Computed values

compound & space group & functional & result \\
\hline
Ni$_{3}$Pt$_{12}$Cu & P4/mmm & r²SCAN & shortest Ni–Pt distance 2.72 Å; Pt–Pt nearest-neighbor distance 2.72 Å; shortest Pt–Cu distance 2.73 Å \\
Ba$_{2}$Pd$_{4}$In$_{3}$Sb & P$\bar{4}$m2 & r²SCAN & shortest Pd–In distance 2.72 Å; shortest Pd–Sb distance 2.74 Å; shortest Ba–Pd distance 3.52 Å \\
Li$_{4}$CrO$_{4}$ & Cmcm & r2SCAN+U & shortest Cr–O distance 1.78 Å; shortest Li–O distance 1.90 Å \\
TlLa$_{3}$S$_{6}$ & Cmc2$_{1}$ & r2SCAN+rVV10 & shortest Tl–S distance 2.49 Å; shortest La–S distance 2.82 Å \\
Pd15PtSn4 & P4/mmm & r²SCAN & Pd–Pd nearest-neighbor distance 2.78 Å; shortest Pd–Pt distance 2.78 Å; shortest Pd–Sn distance 2.78 Å \\
Pd$_{2}$PtAu$_{9}$ & P4/mmm & r²SCAN & Au–Au nearest-neighbor distance 2.87 Å; shortest Pd–Au distance 2.87 Å; shortest Pt–Au distance 2.88 Å \\
Mn$_{2}$FeGe & F$\bar{4}$3m & r²SCAN & shortest Mn–Fe distance 2.56 Å; shortest Mn–Ge distance 2.56 Å; Mn–Mn nearest-neighbor distance 2.56 Å \\
BaIrZn2 & Cmcm & r²SCAN & shortest Ir–Zn distance 2.56 Å; shortest Ba–Ir distance 3.10 Å \\
Cs$_{3}$YBi$_{2}$ & Ibam & r2SCAN+rVV10 & shortest Y–Bi distance 3.10 Å; shortest Cs–Bi distance 3.85 Å \\
Zr$_{5}$CuIn$_{4}$ & P4/mmm & r²SCAN & shortest Zr–Cu distance 2.84 Å; In–In nearest-neighbor distance 3.13 Å; shortest Zr–In distance 3.13 Å; Zr–Zr nearest-neighbor distance 3.13 Å \\
NaTl$_{2}$InF$_{6}$ & Fm$\bar{3}$m & r²SCAN & shortest In–F distance 2.08 Å; shortest Na–F distance 2.25 Å; shortest Tl–F distance 3.06 Å \\
RhPd$_{5}$ & Cmmm & r²SCAN & Pd–Pd nearest-neighbor distance 2.74 Å; shortest Rh–Pd distance 2.74 Å \\